| formula | functional | remark | thermochemical threshold at 0 K [eV] |
|---|---|---|---|
| the gas-phase dissociative ionization e⁻ + GeH3 → GeH2 + H⁺ + 2 e⁻ | B2GP-PLYP-D3(BJ)//ωB97X-D3(BJ) | not checked against measurements | 15.98 |